Compound; System; Method; Remark; E_seg,min (from a substitutional site in bulk RuAl, negative if bound) [eV]
Cl substituting for Ru at the Σ5 (310)[001] symmetric tilt grain boundary in CsCl-type RuAl; one solute atom per 0.84 nm²; RPBE; not checked against measurements; -1.58